Simulation summary

At the HSE06 with spin–orbit coupling level, p-type conduction in Zn3(AsO4)2·8H2O (C2/m, No. 12) (remark: The holes are so heavy that they may hop rather than move in bands, which the calculation assumes) shows a maximum power factor divided by relaxation time at 300 K of 3.7 ×10¹⁰ W/(m K² s), a maximum power factor divided by relaxation time at 600 K of 4.6 ×10¹⁰ W/(m K² s) and a maximum power factor divided by relaxation time at 900 K of 5.7 ×10¹⁰ W/(m K² s).
According to HSE06 with spin–orbit coupling, electrons in Sn3As2Te2S4 (R-3m) has a peak thermoelectric power factor per relaxation time at 300 K for a thermopower magnitude of 100 μV/K or more of 1.8 ×10¹⁰ W/(m K² s) and a peak thermoelectric power factor per relaxation time at 600 K for a thermopower magnitude of 100 μV/K or more of 28 ×10¹⁰ W/(m K² s).